First-principles data

| compound | space group | system | functional | theoretical bandgap [eV] |
|---|---|---|---|---|
| tetragonal CdZnAt$_{4}$ | I-4, No. 82 | 1 + 1 superlattice | GGA-PBEsol | 1.5 |
| hexagonal FeVSb | P6$_{3}$/mmc, No. 194 | -1.5% uniaxial strain along [1-100] | WC | 0.0 |
| tetragonal CuW | P4/mmm, No. 123 | - | r2SCAN+rVV10 | 0.0 |
| tetragonal La$_{2}$SrS$_{2}$H$_{4}$ | I4/mmm, No. 139 | - | HSE | 2.0 |
| monoclinic Al$_{3}$In$_{3}$P$_{5}$Sb | Cm, No. 8 | - | HISS | 1.9 |
| hexagonal Ti$_{5}$Ag | P-6m2, No. 187 | - | r2SCAN-L | 0.0 |
| trigonal Ga$_{3}$Sc$_{2}$YN$_{6}$ | P-3m1, No. 164 | - | RS-DDH | 1.2 |
| trigonal SnAl$_{2}$Mn$_{3}$ | P-3m1, No. 164 | - | LDA | 0.0 |
| SrAl2TeSe3 | Aem2 | - | LC-ωPBE | 7.8 |
| K2H2SSe | Pm | - | revPBE0 | 5.0 |
| rhombohedral BiLuBa$_{2}$O$_{6}$ | R-3, No. 148 | - | LDA | 1.8 |
| rhombohedral Ba$_{2}$AsCl | R-3m, No. 166 | on the lattice of Ba2PCl | PBE0@PBE | 2.3 |
| trigonal ZnBaAsH | P3m1, No. 156 | - | DSH | 1.9 |
| tetragonal HZO | I-4m2, No. 119 | at 7.5 GPa | MS-B86bl | 4.4 |
| LuBiO2I2 | P4mm | - | rVV10 | 1.8 |
| orthorhombic Sb$_{2}$O$_{2}$S | Pnnm, No. 58 | - | HSE | 1.2 |